Simulation summary

RuIrO4 (I4_1md, No. 109), neutral iridium-site vacancy, Ir-rich limit | r²SCAN | defect formation energy without geometry optimisation 5.62 eV | net moment change 0.1 μB
Zr5GaSn3 (P63/mcm), neutral Zr vacancy, site 4d at 1/3 2/3 0, Zr-rich | r²SCAN | defect formation energy without geometry optimisation 2.55 eV | net moment change 0.0 μB
TiGeTe6 (C2/m, No. 12), neutral titanium-site vacancy, Ti-rich limit | r²SCAN+rVV10 | defect formation energy without geometry optimisation 5.10 eV | net moment change 0.0 μB
Ba3Al2Si2 (Immm, No. 71), neutral silicon-site vacancy, Si-rich limit | r²SCAN | defect formation energy without geometry optimisation 2.38 eV
WSeS (P-3m1), neutral Se vacancy, site 2d at 1/3 2/3 0.44, Se-rich | r²SCAN+rVV10 | defect formation energy without geometry optimisation 3.07 eV | net moment change 0.0 μB
ε-Cu3Sn (Pmmn, No. 59), neutral copper-site vacancy, Wyckoff 4e, x = 0.25, y = 0.5, z = 0.66, copper-rich growth conditions | r²SCAN | defect formation energy without geometry optimisation 0.45 eV | net moment change 0.0 μB
palmierite-type Ba3Nb2O8 (R-3m, No. 166), neutral oxygen-site vacancy, 6c site (0, 0, 0.32), under O-rich conditions | r²SCAN | defect formation energy without geometry optimisation 6.10 eV | net moment change 0.0 μB
CrVO4-type TiPO4, neutral phosphorus-site vacancy, P-rich limit | r²SCAN+U | defect formation energy without geometry optimisation 14.04 eV | net moment change 1 μB